{"compound": "Ag2Cr3TaS8", "space_group": "R-3m", "system": "neutral S vacancy (next to 1 Ag and 3 Cr), 28-atom cell, from the pure elements", "method": "GGA-PBEsol", "formation enthalpy [eV]": 2.27}